Q: What does r2SCAN give for RbFeIO6 (P312)?
A: The me* is 21.00 m0.

Q: What does r2SCAN+U give for CoP2O7 (P21)?
A: The me* is 20.00 m0.

Task: estimate the r2SCAN result for K₃BiF₇ (potassium bismuth fluoride) (Cm).
Answer: me* 27.00 m0

Q: What does r2SCAN+rVV10 give for MnP₂S₈ (P1̄)?
A: The me* is 7.40 m0.

Q: What does r2SCAN+rVV10 give for Ba₆P₃Cl₂ (C2/m)?
A: The me* is 0.67 m0.

Task: estimate the r2SCAN+U result for Rb₂MgCrF₆ (rubidium magnesium chromium fluoride) (I4/mmm).
Answer: me* 4.50 m0

Q: What does r2SCAN give for Ba5TaN4F2 (Amm2)?
A: The me* is 1.40 m0.

Task: estimate the r2SCAN+U+rVV10 result for LiFe₂Br₈ (lithium iron bromide) (P1̄).
Answer: me* 45.00 m0